orthorhombic ordered In0.4Ga0.6As (Imm2), (001) plane strained biaxially by +2% | MACE-MPA-0 (machine-learned potential) | volume 26.4 Å³/atom
orthorhombic aluminum tetraoxycarbide (Cmc21) | WC (remark: doubtful) | hole mass (harmonic mean over directions) 5.271 m_e
rhombohedral CuGeSe2 (R-3m) | DFT-r2SCAN | energy of formation -0.11 eV/atom; vs experimental value: CuGeSe2 (phase not stated): formation enthalpy -129 kJ/mol (298 K, EMF)
orthorhombic Ni3Sb2 (Ibam) | DFT-r2SCAN | density of states within about 0.2 eV of the Fermi level 0.452 states/eV per atom